First-principles data

Task: estimate the r2SCAN result for TiCoCuIn (F-43m, #216) (remark: metallic, and in good metals electrons carry most of the heat).
Answer: B/G 2.00, longitudinal speed of sound 5.31 km/s, transverse speed of sound 2.91 km/s, average acoustic velocity 3.24 km/s, Debye temperature θD 395 K and theoretical minimum κL 1.0 W m-1 K-1